First-principles data

LAK on r2SCAN geometries predicts that an In atom (bonded to 5 O at 2.02 to 2.26 Å) (the higher in coupling of 2 such) in a-InGaZnO4 model prepared by cooling at 3 K/ps (defect-free, quenched sample 5) (remark: such values missed their lab check, which had only other elements; a learned potential made the glass; the sign means little, as η is near 1) has a quadrupole coupling C_Q of ¹¹⁵In of 192 MHz.
r2SCAN ΔSCF on r2SCAN+rVV10 geometries predicts that a surface Si atom (bonded to 3 Si, and to C of the adsorbate; 0.5 Å below the adsorbate-free surface's top heavy atom) beside intact adsorbed CO on clean (100) surface of silicon with p(2×2) ordering of buckled dimers (coverage 0.85 per nm²) has a core-level Si 2p3/2 binding energy (from the vacuum level of the adsorbate-free surface, calibrated to one measured line) of 105.09 eV, a core-level Si 2p3/2 binding-energy shift (relative to the substrate's own line) of 0.85 eV, an initial-state part of the Si 2p3/2 shift (relative to the substrate's own line) of 0.61 eV and a final-state (screening) part of the Si 2p3/2 shift (relative to the substrate's own line) of 0.24 eV.
HSE06 predicts that (Be, Ge)-codoped w-AlN with Be on 12.5% and Ge on 12.5% of cation sites (stress-free, one quasi-random Al36Be6Ge6N48 cell, single domain) (remark: not checked against measurements) has an elastic constant C11 of 399 GPa, an elastic constant C12 of 133 GPa, an elastic constant C13 of 104 GPa, an elastic constant C33 of 375 GPa and an elastic constant C44 of 119 GPa.
r2SCAN+rVV10 predicts that a vacant O site at the 180° domain wall lying in the (100) plane of the polar o-phase (Pca2₁) of Hf0.5Zr0.5O2 (with the tetragonal pattern reversed and the polar layers in register, cations ordered in planes that alternate along c, charge +2, defect at (0.25, 0.25, 0.25) of the non-polar parent's cell, 4-fold O site, one defect per 51 Å² of wall) (remark: not checked against measurements; the wall slides freely from some places; uncorrected for its images' field, which can attract the wall) has a binding energy to the wall (positive if they attract) of 0.310 eV.